First-principles data

Compound & Symmetry & System & Functional & Result & measured \\
\hline
SrCa₂Cu₉ & R3̄m, no. 166 & - & DFT-PBEsol & formation energy -0.07 eV per atom & - \\
NaCrSe₂ & P3̄m1, no. 164 & at 3 GPa & WC & largest single-site spin moment (m_max) 2.751 μ_B; magnetocrystalline anisotropy energy (positive for an easy axis) 0.004 meV/atom; K_MCA (> 0 for an easy axis) 0.035 MJ/m³; orbital magnetic moment of the most magnetic element 0.002 μ_B & NaCrSe2 (R-3m) at ambient pressure: ordered moment = 2.36 μB (for Cr, powder neutron diffraction) \\
FeN₃O₃Br & P6₃mc, no. 186 & - & HSE06+D3 & length of lattice vector a 7.377 Å; unit cell dimension c 6.244 Å; ρ 2.548 g/cm³; mean distance to the closest neighbouring atom 1.365 Å; min. Fe–1NN distance 1.652 Å; distance from Fe to its farthest first-shell neighbor 1.652 Å & - \\
beta-berlinite (AlPO₄) & - & - & WC & calculated smallest valence-to-conduction band gap at the same k-point 5.753 eV & - \\